First-principles data

We ran vdW-DF-C09 on the (110) surface of Zr2Ta2Rh [I4/mmm] (7.0 Å film) (remark: doubtful: it includes the strain energy of another functional's geometry) and found that its γ_surf is 2.53 J m-2.
We ran PBEsol on the (001) surface of MoIrAl [Imma] (11.2 Å film) and found that its γ_surf is 2.24 J m-2.
When the (100) surface of ThAsS [P4/nmm] (6.0 Å film) is calculated with HSE06 (remark: doubtful: it includes the strain energy of another functional's geometry), the γ_surf is 1.07 J m-2.
When the (110) surface of MoMn2Al [#123] (8.3 Å film) is calculated with vdW-DF-C09 (remark: doubtful: it includes the strain energy of another functional's geometry), the γ_surf is 2.82 J m-2.
When the (10-10) surface of BaSr2Ag6 [#191] (21.4 Å film) is calculated with HISS (remark: doubtful: it includes the strain energy of another functional's geometry), the γ_surf is 0.65 J m-2.
We ran HSE06 on the (10-10) surface of Fr2ThI6 [P-3m1] (21.8 Å film) and found that its γ_surf is 0.05 J m-2.
When the (100) surface of CuGa2AsTe2 [I-4m2] (10.4 Å film) is calculated with MS0 (remark: doubtful: it includes the strain energy of another functional's geometry), the γ_surf is 0.52 J m-2.
When the (10-10) surface of MgCu2 [#194] (12.8 Å film) is calculated with PBEsol, the γ_surf is 1.34 J m-2.
When the (100) surface of TaW [P-1] (10.5 Å film) is calculated with PBEsol, the γ_surf is 3.44 J m-2.
When the (001) surface of NaTlO2 [I41/amd] (9.4 Å film) is calculated with GAM (remark: doubtful: it includes the strain energy of another functional's geometry), the γ_surf is 0.65 J m-2.
We ran r2SCAN on the (001) surface of ZnWO4 [#14] (7.7 Å film) and found that its γ_surf is 0.99 J m-2.
When the (101) surface of Ni3InAl2 [#123] (11.1 Å film) is calculated with LDA (remark: doubtful: it includes the strain energy of another functional's geometry), the γ_surf is 2.12 J m-2.
We ran HSEsol on the (010) surface of BeZnS2 [#26] (6.3 Å film) (remark: doubtful: it includes the strain energy of another functional's geometry) and found that its γ_surf is 0.58 J m-2.
When the (110) surface of Ti3FeRh2 [P4/mmm] (4.1 Å film) is calculated with r2SCAN, the γ_surf is 2.15 J m-2.
We ran MEAM (force field) on the (110) surface of Mn5Fe2Ni3 [#123] (6.0 Å film) and found that its γ_surf is 1.59 J m-2.
We ran HISS on the (010) surface of Hf3Mo2Pd [#65] (13.7 Å film) (remark: doubtful: it includes the strain energy of another functional's geometry) and found that its γ_surf is 2.81 J m-2.